DFT results

| Formula | Symmetry | System | Theory | Remark | Calculated direct gap Eg,dir [eV] |
|---|---|---|---|---|---|
| SnSi2C3 | Imm2 | (1 0 0) slab, 8.1 Å slab | PBE | doubtful: the gap is so narrow that the bands may be crossed or inverted | 0.388 |
| Ga2AlPAs2 | P3m1 | - | HSE06@PBE | - | 1.797 |